NaPrSe2 (R-3m): calculated and measured properties

Lattice constant c
- calculated, DFT-PBEsol: 20.58 Å
- experiment: 20.78 Å (α-NaFeO2 type, hexagonal axes)

Lattice constant a
- calculated, DFT-PBEsol: 4.218 Å
- experiment: 4.268 Å (NaFeO2 type)